First-principles data

## Sr2ZrRuO6 (space group P4/mmm, No. 123)
PBE results
density of states within about 0.2 eV of the Fermi level: 0.247 states/eV per atom
spin polarisation near the Fermi level: -62.11 %
largest spin moment on one atom: 1.495 μB

## Nb3N2 (space group R-3m, No. 166), +3% biaxial strain parallel to (0001)
PBE results
density of states within about 0.2 eV of the Fermi level: 0.525 states/eV per atom
energy relative to the unstrained cell: 27.59 meV/atom
mean in-plane stress, positive in tension: 11.28 GPa